We ran DD-r²SCAN on a pair made of an In-for-Sn substitution and a Ga-for-Sn substitution in cassiterite (tin(IV) oxide) (ground-state configuration in each charge state) (remark: not checked against measurements) and found that its Ω_rel for q = -1 with EF at the valence-band maximum is 1.2 Å³ and its relaxation volume in charge state -1 with the Fermi level at the conduction band minimum is -7.4 Å³.
When gaseous PtMe3(NH2)⁻ (doublet, anion of: amidotrimethylplatinum) is calculated with ωB97X-D3(BJ), the Hirshfeld atomic charge of Pt is 0.30 e, the lowest net Hirshfeld charge of an individual CH₃ ligand is -0.39 e, the q_max (Hirshfeld, single CH3 ligand) is -0.30 e, the Hirshfeld charge of the amido ligand is -0.21 e, the Pt Hirshfeld spin population is 0.62 and the lowest integrated Hirshfeld spin density on a single CH3 ligand is 0.00.
When an isolated platinum adatom on the (111) surface of rhodium subjected to 3% tensile biaxial strain is calculated with RPBE (remark: the same calculation in r2SCAN+rVV10 missed its lab check on metal adatoms), the adatom adsorption energy, E_ads = E(slab+atom) − E(slab) − E(atom) is -4.065 eV.
When perovskite CaTiO3 with 1 Zn for Ti and 2 Nb for Ti in 8 formula units (lowest arrangement found, stress-free, space group P1, pseudocubic axes a ≤ b ≤ c) is calculated with PBEsol on r²SCAN+rVV10 geometries (remark: this method missed its lab check), the high-frequency dielectric constant along a is 5.79, the ion-clamped dielectric constant along b is 5.81 and the cc component of the high-frequency dielectric tensor ε∞ is 5.70.
We ran r²SCAN ΔSCF on r²SCAN+rVV10 geometries on an N atom (in a molecule with no bond to the surface; bonded to 2 N; accepting an H bond from N) of intact adsorbed benzotriazole on NH2- and NH-covered beta-phase Si3N4(0001) (6.0 and 6.0 per nm², respectively) (adsorbate coverage of 0.67 per nm²) (remark: its lab check passed, but had no case like this) and found that its N 1s binding energy (referenced to the vacuum level of the adsorbate-free surface, calibrated to one measured line) is 404.47 eV, its binding energy offset of the nitrogen 1s photoemission peak from the substrate's own peak is 4.05 eV, its N 1s initial-state shift vs. the substrate line is 3.52 eV and its final-state contribution to the N 1s core-level shift relative to the substrate peak is 0.53 eV.
We ran r2SCAN meta-GGA on an O atom (bonded to 2 In and 1 Ga; 3.21 Å from the defect) at interstitial H (charge -1; as H on metal; nearest metals In at 1.8 Å, In at 2.1 Å, In at 3.1 Å, Ga at 3.3 Å and Ga at 3.3 Å) in amorphous ternary oxide containing indium and gallium in a mole ratio of 1 to 1 (remark: not checked against measurements; a learned potential made the glass; usually not the lowest form at this charge; includes a lasting rearrangement of the glass; without the cell's charged background, about 0.2 eV higher per unit of positive charge; with the core hole its sign may differ) and found that its initial-state O 1s core-level shift (CLS) from the mean O binding energy in the defect-free film is -0.62 eV and its initial-state oxygen 1s core-electron binding energy minus that of the same atom without the defect is 0.10 eV.
When gaseous PtCl2(PMe3) (name: dichloro(trimethylphosphine)platinum) is calculated with ωB97X-D3(BJ), the minimum center–ligand bond length r(Pt–Cl) is 2.265 Å, the longest center-to-ligand Pt–Cl distance is 2.280 Å, the r(Pt-P) is 2.141 Å, the Cl–Pt–Cl angle is 171 degrees, the min ∠Cl-Pt-P is 90 degrees and the max. bond angle Cl-Pt-P is 99 degrees.
When tetragonal (P42/nmc) HfO2 with Se on 3.12% of the anion sites (stress-free, Hf32O62Se2 cell) is calculated with HSE06 hybrid DFT (remark: not checked against measurements; the tetragonal cell is distorted, and is tetragonal only on average), the min(apc, bpc, cpc) is 5.132 Å, the bpc (apc ≤ bpc ≤ cpc) is 5.137 Å and the largest pseudocubic lattice parameter is 5.318 Å.
We ran r2SCAN meta-GGA on cubic SrTiO3 (Pm-3m) doped with Y on 12.5% of the Sr sites (2.1×10²¹ cm⁻³) (neutral dopants in a periodic supercell, undoped r2SCAN lattice parameters, without SOC) (remark: not checked against measurements; forms that distort the whole host were lower) and found that its shift of the valence band maximum on doping, referenced to the host atomic cores is -0.099 eV, its VBM spectral weight is 98 %, its proportion of the VBM wavefunction residing on Y is 0.2 %, its shift of the conduction band minimum on doping, referenced to the host atomic cores is 0.104 eV, its band-unfolding weight of the CBM state is 99 % and its Y-projected weight of the conduction-band edge is 1.1 %.
When Fe at an interstitial site in gallium monoarsenide (GaAs) (spin state with total moment 4 μB for defect charge +2 and 3 μB for defect charge +1, metastable form of the defect at charge +2) is calculated with HSE06 hybrid DFT, the (+2/+1) double donor level above the valence band is 0.01 eV and the (+2/+1) double donor level below the conduction band is 1.34 eV.
We ran ωB97X-D3(BJ) on the product complex of the gas-phase ligand exchange Ni(dmap)2 + Si2H6 → NiH(dmap) + CH3N(CH3)CH2CH(CH3)OSiH2SiH3 (singlet; dmap: 1-dimethylamino-2-propoxide) and found that its entropy relative to the separated reactants at 298 K and 1 bar is -171.2 J/(mol K) and its Hirshfeld charge of the first reactant fragment is 0.06 e.
When the reaction CH3CH(CH3)NH* → CH3CH(CH3)N* + H* on Co/Si-terminated CoSi2(110) is calculated with RPBE//rev-vdW-DF2 (remark: not checked against measurements), the reaction energy at infinite separation of the adsorbed species is 0.15 eV.
We ran rev-vdW-DF2 on an ordered monolayer of the alkyne C10H18 (R-C≡CH → RCC* + ½ H2, R = octyl) on clean Ag(111) (surface density 4.63 molecules per nm², 1 in each cell) and found that its count of tail torsion angles in the gauche state is 0 per cell, its mean molecule–substrate bond count is 3 per molecule and its mean C_ads–Ag_surf bond length is 2.30 Å.
We ran DD-PBE0 on HSE06 geometries on a pair made of H at an interstitial site and a Zn-for-Al substitution in corundum (aluminum(III) oxide) (charge +2, spin 1, about C1 symmetry, nucleus: Zn with 3 O at 1.86 to 1.89 Å, part of the defect, 3.12 Å from the atom with the most spin) (remark: the isotropic part lacks core polarization) and found that its ⁶⁷Zn Fermi contact parameter a is -0.30 MHz and its ⁶⁷Zn dipolar hyperfine coupling T (A∥ = a_iso + 2T) is 0.10 MHz.
We ran HSE06 hybrid DFT on Ti on Hf's site next to interstitial H in HfSiO4 (I41/amd) (in its lowest form at each charge) (remark: not checked against measurements) and found that its Ω_rel for q = +1 with EF at the valence-band maximum is -4.3 Å³, its relaxation volume in charge state +1 with the Fermi level at the conduction band minimum is -0.3 Å³, its biaxial strain coefficient of the formation energy ((001) plane, tensile strain positive) in charge state +1, Fermi energy at the valence-band maximum is 88 meV/%, its rate of change of the formation energy with uniaxial-stress tensile strain along [100], q = +1, Fermi energy at the valence band edge, lowest value over orientations is -2 meV/% and its upper limit over orientations of the formation energy vs. tensile strain slope, uniaxial stress along [100], charge +1, Fermi energy at the valence band edge is 86 meV/%.
When polar orthorhombic (Pca21) ZrO2 with N on 3.12% of the anion sites and compensating vacancies on 1.56% of the O sites ((001) film at +2% biaxial strain, Zr32O61N2 cell, uniform polarization reversal with the polar and spacer layers swapping roles) is calculated with r²SCAN+rVV10, the average relative displacement of anions and cations on polarization reversal is 0.501 Å and the effective charge per anion over the polarisation reversal path is -1.91 e.